{"formula": "BP", "sg": "P63/mmc", "xc": "GFN1-xTB (tight binding)", "hole mass (harmonic mean over directions) [m_e]": 0.506}
{"formula": "CdNaPS4", "sg": "I-4", "xc": "TASK", "hole mass (harmonic mean over directions) [m_e]": 1.853}
{"formula": "filled beta-cristobalite-type CsN2Ta", "sg": "Fd-3m", "xc": "TASK", "remark": "doubtful", "hole mass (harmonic mean over directions) [m_e]": 0.547}
{"formula": "ilmenite-type ZnTiO3", "sg": "R-3", "case": "+2% biaxial strain in the (0001) plane", "xc": "r²SCAN", "remark": "doubtful", "hole mass (harmonic mean over directions) [m_e]": 1.561}
{"formula": "Li7O6Ta", "sg": "R3", "case": "(10-10) in-plane biaxial strain of -0.5%", "xc": "GLLB-SC", "hole mass (harmonic mean over directions) [m_e]": 1.314}
{"formula": "Ne", "sg": "P63/mmc", "xc": "HSEsol", "remark": "doubtful", "hole mass (harmonic mean over directions) [m_e]": 6.004}
{"formula": "B7NP6", "sg": "I-4m2", "case": "(001) in-plane biaxial strain of -1.5%", "xc": "r²SCAN", "hole mass (harmonic mean over directions) [m_e]": 0.295, "energy relative to the unstrained cell [meV/atom]": 6.871, "mean in-plane stress, positive in tension [GPa]": -6.771}
{"formula": "Ga2O5Sr2", "sg": "Immm", "xc": "LDA", "remark": "doubtful", "hole mass (harmonic mean over directions) [m_e]": 1.845}